Calculated properties

Sr8MgAu2 [C2/m]
functional: DFT (r2SCAN)
DOS at E_F: 0.86 per eV per atom

Ag3ZnSn [P21/m]
functional: DFT (r2SCAN)
DOS at E_F: 0.30 per eV per atom

Co₄TiSi₂ [No. 136]
functional: DFT (r2SCAN)
DOS at E_F: 0.72 per eV per atom

Ba2PdZn3Ga4 [P-4m2]
functional: DFT (r2SCAN)
DOS at E_F: 0.39 per eV per atom

InRhBa₂ [No. 38]
functional: DFT (r2SCAN)
DOS at E_F: 0.49 per eV per atom

Zn₅Cu₅Sr₂ [No. 47]
functional: DFT (r2SCAN)
DOS at E_F: 0.42 per eV per atom

Zn₃Ag₂Pt [No. 65]
functional: DFT (r2SCAN)
DOS at E_F: 0.29 per eV per atom

AuAgScCa [No. 99]
functional: DFT (r2SCAN)
DOS at E_F: 0.70 per eV per atom